DFT results

- GeSi11 in Pmm2, #25: PBEsol E_f 0.01 eV per atom
- KNaCdO2 in C2/m, #12, on the lattice of RbNaCdO2: MACE-MPA-0 (machine-learned potential) (remark: without LO-TO splitting) top zone-centre optical mode 432 cm^-1